At the HISS level, interstitial O near the a-HfO2/a-In3GaZn2O8 interface (2.8 Å into the amorphous HfO2 from interface 1, bonded to 3 Hf + 1 O at charge +2, bonded to 3 Hf at charge -2, Fermi level at the VBM of amorphous In3GaZn2O8, against O2 molecules) (remark: one site in one model; the defect moves or rebonds away from this site; a charge may be bound only by the small cell; not checked against measurements) shows a formation energy (charge +1) of 0.72 eV.